TaMoN2 (Imm2), (100) surface, 7.2 Å film / MACE-MPA-0 (machine-learned potential) / γ_surf 2.2 J m-2